Formula & Space group & System & Theory & Result \\
\hline
GdVO4 & P4/nbm & -3% uniaxial strain along [110] & PBEsol+U & maximum spin magnetic moment on a single atom 6.848 μB \\
Cd$_2$MnI$_5$Cl & Cm & -1.5% uniaxial strain along [100] & DFT (LDA) & maximum spin magnetic moment on a single atom 4.496 μB; energy relative to the unstrained structure 0.950 meV atom⁻¹; uniaxial tensile stress (negative in compression) -0.667 GPa \\